AlN(10-10) with Al-NH2 and N-H surface groups, one on each top Al and N atom, reaction N-H* + Hf(NMe2)4 → N-Hf(NMe2)3* + HNMe2 (first ligand exchange), 0.93 nm² cell | transition-state theory on HSE06-D3(BJ)//r2SCAN+rVV10 (remark: r2SCAN+rVV10 missed its lab check on barriers; a higher saddle may lie on the way; crowded by its periodic images) | log k (base 10, s⁻¹) referenced to the adsorbed state, T = 100 °C: 4.5 | log k (base 10, s⁻¹) referenced to the adsorbed state, T = 200 °C: 6.2 | log k (base 10, s⁻¹) referenced to the adsorbed state, T = 300 °C: 7.4 | log k (base 10, s⁻¹) referenced to the adsorbed state, T = 400 °C: 8.2
tetragonal GeO2, substitutional aluminum impurity at the germanium site (Al_Ge), charge 0, spin 1/2, about Cs symmetry, nucleus: Ge with 6 O at 1.83 to 2.02 Å, 2.02 Å from the atom with the most spin | HSE06 hybrid DFT | ⁷³Ge quadrupolar coupling constant: -21.7 MHz | nuclear quadrupole coupling asymmetry η: 0.86 | integrated spin magnetization in the atom's Voronoi volume: -0.008 electrons | s-orbital spin population in the atom's PAW sphere: -0.002 electrons | p-orbital spin population in the atom's PAW sphere: -0.006 electrons | d contribution to the site's PAW-sphere spin magnetisation: -0.002 electrons
cubic BP, substitutional antimony impurity at the boron site (Sb_B), charge +2, no free-carrier scattering, 1e20 defects/cm³ | r2SCAN + T-matrix and Boltzmann transport (remark: this method missed its lab check on dopants that give free carriers) | lattice thermal conductivity at room temperature with defect scattering from the mass difference only: 136 W m⁻¹ K⁻¹ | LTC at room temperature with the defect modelled solely by changes in interatomic force constants: 280 W m⁻¹ K⁻¹
ring opening of adsorbed cyclo[BBB] to adsorbed BBB on Mo(110) | RPBE//rev-vdW-DF2 (remark: not checked against measurements) | ΔE_rxn (species adsorbed separately): -0.91 eV